DFT results

formula  symmetry  case  theory  atomic volume [Å^3/atom]
Sr3Al2Ge2  Immm  -  r2SCAN  28
Co3PdTe8  C2/m, No. 12  -1.6% [010] uniaxial strain  r2SCAN  24
HfTiSi4C6  Cm, No. 8  -  MACE-MPA-0 (machine-learned potential)  12
Cu3Ta13  Amm2, No. 38  -  PBEsol  17